First-principles data

According to r2SCAN+rVV10, Ag2SnSe2 (space group C2/c) has a formation energy of -0.12 eV/atom.
According to r2SCAN, YMn9Si4 (space group I4/mcm) has a formation energy of -0.34 eV/atom.
At the r2SCAN level, NaRbSeO4 (space group P6_3) shows a formation energy of -1.49 eV/atom.
According to r2SCAN+rVV10, In2S5 (space group C2/c) has a formation energy of -0.47 eV/atom.
At the r2SCAN level, Ti4Fe8GeSi3 (space group R-3m) shows a formation energy of -0.47 eV/atom.
According to r2SCAN+rVV10, C4H12F6N10Si (space group P-1) has a formation energy of -0.91 eV/atom.
According to r2SCAN+rVV10, Cs4HBr2Cl (space group P2/m) has a formation energy of -1.64 eV/atom.
At the r2SCAN+rVV10 level, Ag3BaSb2 (space group P-3m1) shows a formation energy of -0.40 eV/atom.
According to r2SCAN, SnGaZn2Pd4 (space group P4/mmm) has a formation energy of -0.53 eV/atom.
At the r2SCAN level, Os2NaCsO8 (space group P-3m1) shows a formation energy of -1.34 eV/atom.
At the r2SCAN level, Al2Ga3Zn3 (space group P-1) shows a formation energy of 0.08 eV/atom.
At the r2SCAN level, MgTl2KF5 (space group Immm) shows a formation energy of -2.77 eV/atom.